Simulation summary

MgBe₃C₄N₈ (space group I222)
functional: DFT-HSE06
remark: doubtful: it includes the strain energy of another functional's geometry
ΔH_mix relative to BeCN₂ (I4̄m2) and MgCN₂ (I4̄m2): -4.771 meV/atom